First-principles data

- Cu₆Dy₄S₉ (P3̄m1): r²SCAN volume 19.3 Å³ per atom
- LaHgBi2 (P4/mmm): r2SCAN+rVV10 volume 29.0 Å³ per atom
- Al₃Fe₅ (Pmmm): r²SCAN density 5.98 g/cm³, cohesive energy 4.45 eV/atom, states at Fermi level 0.489 per eV per atom
- OsCeSr₂O₆ (P2₁/c): HSE calculated band gap 1.24 eV
- Li₁₂Ge₂S₅ (R3̄m), neutral S vacancy, S-rich growth conditions: r²SCAN formation energy 5.16 eV
- Bi₄Sc₅Te(310) (I4/m): r2SCAN+rVV10 surface energy 0.62 J/m²
- AlIn₂Sb₃(116) (I4̄m2): r2SCAN+rVV10 surface energy 0.61 J/m²
- TiInCuS₃(010) (Cmcm): r2SCAN+rVV10 surface energy 0.35 J/m²
- TiGeO₄(010) (Cmmm): HSE06, as a correction to r2SCAN+rVV10 ionisation energy by HSE06 8.62 eV, electron affinity by HSE06 at the most stable face 5.72 eV
- ScLaSiS (Cmcm): r²SCAN magnetic moment 0.00 μB per atom
- TiTl₂O₃ (Cmc2₁): HSEsol magnetic moment 0.00 μB per atom
- TaBaO₃(100) (Pm3̄m): r²SCAN work function 1.91 eV